According to r²SCAN, Ru4ZnSi3 (P4/mmm) has a V/N of 12.5 Å³/atom. According to r²SCAN, Ni2ZnGe3 (R3m) has a compression modulus of 120 GPa. At the r2SCANh level, PdIn16Ge7S32 (C2/m) shows a density of 4.58 g/cm³ and a formation energy with respect to competing phases of 109 meV per atom. According to r²SCAN, Sr5NiPd2Zn2 (Cmcm) has a density of 4.87 g/cm³, an energy of cohesion of 2.83 eV atom⁻¹ and a D(E_F) of 0.51 per eV per atom. According to r2SCAN+rVV10, In8SiAs7HS31 (P1) (NSP calculation) has a theoretical bandgap of 1.91 eV. According to r²SCAN, HgW2Se2S2 (P63/mmc) has a compression modulus of 38 GPa. At the GGA-PBEsol level, the (111) surface of LiTaGa2 (P4/mmm) shows an E_vac − E_F of 4.23 eV. According to r²SCAN, the (1-10) surface of Cs4Ga2(NH2)(OH)2F7 (P1) has a γ_surf of 0.24 J/m². According to r²SCAN, IrCuGa3 (P3m1) has an enthalpy of formation of -0.35 eV atom⁻¹. According to r2SCAN+rVV10, Be3Ge2SiAs6 (I-42d) has an enthalpy of formation of -0.26 eV atom⁻¹. According to an estimate of the branch point (r2SCAN+rVV10), InSbO2F4 (P2/c) has a branch-point energy relative to the valence band maximum of 2.65 eV. According to r²SCAN, iron palladium (R-3m) has a V/N of 13.8 Å³/atom.